Simulation summary

| crystal | case | functional | remark | result |
|---|---|---|---|---|
| gaseous 1,3,5-C6H3F3 | name: 1,3,5-trifluorobenzene | G0W0@ωB97X-D3(BJ)//ωB97X-D3(BJ) | not checked against measurements | BE of occupied level 12 (levels counted from the highest, degeneracies grouped) 21.4 eV; BE of occupied level 13 (levels counted from the highest, degeneracies grouped) 24.7 eV; BE of occupied level 14 (levels counted from the highest, degeneracies grouped) 27.7 eV; BE of occupied level 15 (levels counted from the highest, degeneracies grouped) 38.5 eV |
| gaseous SiF2I2 | name: difluorodiiodosilane | G0W0@ωB97X-D3(BJ)//ωB97X-D3(BJ) | not checked against measurements | BE of occupied level 12 (levels counted from the highest, degeneracies grouped) 21.8 eV; BE of occupied level 13 (levels counted from the highest, degeneracies grouped) 22.6 eV; BE of occupied level 14 (levels counted from the highest, degeneracies grouped) 38.0 eV |